Simulation summary

At the r²SCAN level, monoclinic ScV3O9(100) (space group C2/c, monoclinic) (half a plane of Sc termination above O) shows an outer atoms move out from slab middle (Sc) of -1.39 Å. At the r2SCAN+U level, monoclinic Mg3VO4(121) (space group P2/c, monoclinic) (Mg3VO4 termination above Mg3VO4) shows an outer atoms move out from slab middle (O) of 0.01 Å, an outer atoms move out from slab middle (V) of 0.00 Å and an outer atoms move out from slab middle (Mg) of -0.04 Å.